Computed values

Formula, Space group, Case, Theory, Result
ordered Sn0.5Ge0.5Bi2Te4, Cm, "2D sheet, 1 layer", rev-vdW-DF2, computed direct band gap 0.492 eV
Co4PtAl5, P4/mmm, "(110) slab, 7.9 Å film", PET-OMat-S (machine-learned potential), surface energy 1.94 J m⁻²